Compound, Symmetry, Case, Method, Remark, Result
C22F14, #14, -2% biaxial strain in the (010) plane, DFT (LDA), doubtful, hole mass (harmonic mean over directions) 3.583 m_e
NaRhS2, P-3m1, -, r²SCAN-L, -, hole mass (harmonic mean over directions) 1.408 m_e
K2LiScBr6 (potassium lithium scandium bromide), #127, -, DFT-PBEsol, -, hole mass (harmonic mean over directions) 1.016 m_e; median energy of the optical transitions 7.272 eV; energy relative to the I4/m order 46.11 meV/atom
KBa2BiO5 (potassium barium bismuth oxide), #71, -1.5% biaxial strain in the (010) plane, DFT-r2SCAN, doubtful, hole mass (harmonic mean over directions) 1.832 m_e
BI3, #176, at 4 GPa, r²SCAN+D3(BJ), doubtful, hole mass (harmonic mean over directions) 0.645 m_e
Pb3Ge5Se2Te6, Cm, "+1% uniaxial strain along [100], other dimensions held", LAK, doubtful, hole mass (harmonic mean over directions) 0.299 m_e
Ba2Sr2Se3Te, #139, -, DFT-PBEsol, -, hole mass (harmonic mean over directions) 0.374 m_e
K2CdSnCl6 (potassium cadmium tin chloride), #146, -, DFT-r2SCAN, -, hole mass (harmonic mean over directions) 0.949 m_e; shear modulus (Hill average) 7.98 GPa; Young's modulus (Hill average) 21.88 GPa; elastic constant C11 45.32 GPa; elastic constant C12 28.92 GPa
RbMg3CdP3 (rubidium magnesium cadmium phosphide), #25, -, DFT-HSE06, doubtful, hole mass (harmonic mean over directions) 0.852 m_e
delafossite AgInO2, -, -, DFT-HSE06, doubtful, hole mass (harmonic mean over directions) 1.292 m_e
HgZnO2, R-3m, -0.8% biaxial strain in the (10-10) plane, DFT-r2SCAN, doubtful: a label or description may not fit the structure that was computed, "hole mass (harmonic mean over directions) 1.185 m_e; energy relative to the unstrained cell 0.670 meV/atom; mean in-plane stress, positive in tension -1.162 GPa"
CsNa2VSe4, I-42m, -, rSCAN, -, hole mass (harmonic mean over directions) 1.188 m_e